DFT results

Mo2TeSe3 [P3m1] was studied in HSE06, where its N_v*K* (electrons, HSE06) equals 7.3, its effective mass m* of electrons along the axis of smallest mass from the HSE06 hybrid functional equals 0.51 m_0, its m_e* (HSE06, heaviest direction) equals 1.01 m_0, its minimum vertical separation between the two lowest conduction bands near the CBM (HSE06) equals 0.46 eV, its assured HSE06 conduction-band complexity factor equals 3 and its assured electron density-of-states effective mass (HSE06) equals 1.39 m_0.